Computed values

dehydrated amorphous SiO₂ with strained, exposed Si sites and 1.4 free OH/nm², C atom (in C3H8N; bonded to 3 H and N) of reacted Zr(NEtMe)4 (split into C9H24N3Zr (on O and Si) and C3H8N (on Si)), adsorption density 0.69 nm⁻²; r2SCAN+rVV10 (remark: one small patch, and a learned potential made the glass; the surface is metastable, as it has a lower form; other products may be lower); shortest C–H bond length: 1.09 Å; largest bonded C–H distance: 1.10 Å; r(C-N): 1.46 Å; height above the topmost non-hydrogen atom of the adsorbate-free surface: -0.9 Å
hydroxylated monoclinic HfO2(-111), with 2.3 terminal OH and 2.3 bridging OH per nm², C atom (bonded to 3 H and N; one of 2 alike) of intact adsorbed 1,3-dimethylimidazol-2-ylidene, coverage 0.76 per nm²; r2SCAN+rVV10; shortest C–H bond length: 1.08 Å; largest bonded C–H distance: 1.10 Å; r(C-N): 1.46 Å; height above the topmost non-hydrogen atom of the adsorbate-free surface: 1.2 Å